Simulation summary

With r2SCAN+rVV10, we obtain for a Co adatom on Nb(110) (remark: functionals disagree on its spin) a nearest-neighbor Nb distance at the saddle point of the minimum-barrier hop of 2.43 Å, an adatom height at the transition state of the easiest hop, relative to the clean surface's outermost atom of 1.86 Å, a Bader charge in the transition state (TS) of the easiest hop of -0.46 e and an adatom spin moment magnitude (Hirshfeld) at the lowest-barrier hopping saddle point of 1.89 Bohr magnetons.